[r2SCAN+rVV10] bare GaAs(110) following chlorine adsorption, 17.7 × 10¹⁴ cm⁻² Cl added, 1.35 nm² slab cell (remark: a rebuilt layer, which a real surface needn't reach): mean Bader charge of surface As bonded to 1 added Cl, after modification = 0.50 e